{"formula": "chalcopyrite In0.5Al0.5As", "sg": "I-42d, No. 122", "xc": "HSE06 hybrid DFT", "computed minimum direct energy gap [eV]": 1.64, "computed E_gap with SO coupling [eV]": 1.55}
{"formula": "Ca2IrN2", "sg": "I4/mmm, No. 139", "xc": "r2SCAN meta-GGA", "formation energy per atom [eV atom⁻¹]": -0.8}
{"formula": "Y2Ru2Zn", "sg": "Immm", "xc": "r2SCAN meta-GGA", "relative change in magnetic moment per unit volumetric strain, (dM/M)/(dV/V)": 4.63, "bulk modulus [GPa]": 108}
{"formula": "CdMnBr4", "sg": "R-3m, No. 166", "xc": "r²SCAN+U+rVV10 shifted to the HSE06 gap", "long-wavelength index of refraction": 1.97, "ε_inf": 3.88, "n at 589 nm": 2.02, "long-wavelength birefringence": 0.034, "Δn(589 nm)": 0.037, "Abbe number V_d": 28}
{"formula": "InSiTe3", "sg": "C2/m, No. 12", "xc": "r²SCAN+rVV10", "stiffness coefficient c11 [GPa]": 81.2, "stiffness coefficient c12 [GPa]": 24.3, "stiffness coefficient c13 [GPa]": 7.3, "stiffness coefficient c22 [GPa]": 80.8, "stiffness coefficient c23 [GPa]": 7.5, "stiffness coefficient c33 [GPa]": 29.7}
{"formula": "Pd5Si", "sg": "C2/m, No. 12", "xc": "r2SCAN meta-GGA", "imaginary part of the interband dielectric function at 3 eV": 10, "imaginary part of the interband dielectric function at 5 eV": 5.2}
{"formula": "Y4In5S13", "sg": "Pbam", "xc": "r2SCAN meta-GGA", "N(E_F) [per eV per atom]": 0.15}
{"formula": "eta-carbide-type Mo3Co3N", "xc": "r2SCAN meta-GGA", "distance between the nearest molybdenum and nitrogen atoms [Å]": 2.10, "shortest Co–Co distance [Å]": 2.36}
{"formula": "perovskite NdTiO3", "xc": "r²SCAN+U shifted to the HSE06 gap", "remark": "4f levels left out", "computed absorption onset energy minus bandgap [eV]": 0.38, "direct absorption onset at α = 10 μm⁻¹ [eV]": 2.56, "589 nm absorption coefficient due to k-conserving transitions [per μm]": 0.033, "η_max of an ideal 0.5 μm thick solar cell (direct transitions only) [%]": 13.3}
{"formula": "La3AlC3", "sg": "Pmma", "xc": "HSE06 hybrid DFT", "computed bandgap [eV]": 0.0}
{"formula": "Ti4NbAl3", "sg": "P4/mmm, No. 123", "xc": "r2SCAN meta-GGA", "titanium 3d density of states at the Fermi energy per eV per titanium atom": 0.71, "niobium 4d density of states at the Fermi energy per eV per niobium atom": 0.38, "aluminum 3p density of states at the Fermi energy per eV per aluminum atom": 0.069}
{"formula": "MgCu8Ga3", "sg": "P3m1, No. 156", "xc": "r2SCAN meta-GGA", "V_zz at the Mg nucleus [×10²¹ V/m²]": -0.36, "EFG asymmetry parameter η at the Mg site": 0.00, "unsigned quadrupole coupling constant (QCC) of Mg [MHz]": 1.71, "highest pure quadrupole resonance frequency of magnesium [MHz]": 0.513}
{"formula": "Ti4NbNi5Sn5", "sg": "R3m, No. 160", "xc": "r2SCAN meta-GGA", "distance between the nearest titanium and nickel atoms [Å]": 2.53, "distance between the nearest nickel and tin atoms [Å]": 2.54, "distance between the nearest niobium and nickel atoms [Å]": 2.56}
{"formula": "SbP3O9", "sg": "Cc, No. 9", "xc": "r²SCAN shifted to the HSE06 gap", "RI at 589 nm (along b)": 1.64, "principal refractive index at 589 nm (axis nearly normal to the ab plane)": 1.66, "real part of the refractive index at 589 nm with the electric field 8° off the a axis": 1.69}
{"formula": "KAgBaCl4", "sg": "P21/m, No. 11", "xc": "r²SCAN+rVV10", "V_zz at the Ba nucleus [×10²¹ V/m²]": 7.64, "EFG asymmetry parameter η at the Ba site": 0.80, "unsigned quadrupole coupling constant (QCC) of Ba [MHz]": 43.6, "highest pure quadrupole resonance frequency of barium [MHz]": 24.0}
{"formula": "Sr4InSi", "sg": "C2/c", "xc": "r2SCAN meta-GGA", "plasma energy [eV]": 2.05, "RMS Fermi velocity [×10⁵ m/s]": 4.31, "ρ_0 × λ [×10⁻¹⁶ Ω m²]": 65.2, "plasma frequency along the direction where it is lowest [eV]": 0.88, "maximum plasma energy ħω_p [eV]": 3.28, "electrical resistivity times electron mean free path (ρ·λ) for transport along the best axis [×10⁻¹⁶ Ω m²]": 31.8}
{"formula": "ordered FrI0.8Cl0.2", "sg": "Immm, No. 71", "xc": "r²SCAN+rVV10", "I 5p orbital occupancy per atom": 5.7, "occupied I 5p band center relative to the valence band maximum [eV]": -0.35, "Cl 3p orbital occupancy per atom": 5.8, "occupied Cl 3p band center relative to the valence band maximum [eV]": -1.03}
{"formula": "C12H36Cl2P4W", "sg": "I-42m, No. 121", "xc": "r²SCAN+rVV10 shifted to the HSE06 gap", "computed absorption onset energy minus bandgap [eV]": 0.07, "direct absorption onset at α = 10 μm⁻¹ [eV]": 4.45, "589 nm absorption coefficient due to k-conserving transitions [per μm]": 0.00, "η_max of an ideal 0.5 μm thick solar cell (direct transitions only) [%]": 3.4}
{"formula": "BaBi5", "sg": "Cmmm", "xc": "r²SCAN+rVV10", "spectral extent of optical hyperbolicity [eV]": 0.00, "mean imaginary dielectric constant ε₂ due to interband transitions at wavelengths of 800 to 2500 nm": 52}
{"formula": "BaEu2(PO4)2", "sg": "R-3m", "xc": "r2SCAN meta-GGA", "energy above hull (E_hull) [meV atom⁻¹]": 23, "E_coh [eV atom⁻¹]": 5.86, "crystallographic density D_x [g/cm³]": 6.07}
{"formula": "Hf2Ag3In2", "sg": "C2/m, No. 12", "xc": "r2SCAN meta-GGA", "N(E_F) [per eV per atom]": 0.54}
{"formula": "Cs2WBr2F4", "sg": "I4/mmm, No. 139", "xc": "r²SCAN+U+rVV10", "valence-band hole effective mass within the ab plane [m_0]": 9.0, "m_h* (∥ c) [m_0]": 3.4}
{"formula": "Zn3PI3", "sg": "Pm, No. 6", "xc": "r²SCAN+rVV10 shifted to the HSE06 gap", "long-wavelength index of refraction": 2.34, "ε_inf": 5.48, "n at 589 nm": 2.47, "long-wavelength birefringence": 0.025, "Δn(589 nm)": 0.025, "Abbe number V_d": 13}
{"formula": "Hf4Ni3As8", "sg": "P-4m2, No. 115", "xc": "r2SCAN meta-GGA", "mean atomic volume [Å3/atom]": 17}